{"compound": "2H-molybdenum disulfide", "system": "carbon replacing sulfur next to chlorine replacing sulfur, polytype 2H, measured unit-cell dimensions, charge q = -1", "method": "r²SCAN", "remark": "such values missed their lab check, which had only other elements", "initial-state contribution to the Mo 3d XPS binding-energy shift from the pristine crystal, averaged over 3 atoms 1.8 Å from the defect centre [eV]": -0.47, "S 2p XPS binding energy shift from the pristine host (initial-state approximation, one atom 3.3 Å away from the defect center) [eV]": -0.46, "initial-state contribution to the S 2p XPS binding-energy shift from the pristine crystal, averaged over 5 atoms 3.4 Å from the defect centre [eV]": -0.46, "initial-state contribution to the S 2p XPS binding-energy shift from the pristine crystal, averaged over 6 atoms 3.7 Å from the defect centre [eV]": -0.41}